DFT results

compound, space group, system, method, result
triclinic Mg₇Cd₁₆Zn₈WSe₃₂, P1, -, r2SCAN+rVV10, shear elastic modulus 16 GPa; Young's modulus 44 GPa
hexagonal NbFeGe, P-62m, (120) face, r2SCAN, γ_surf 2.14 J/m²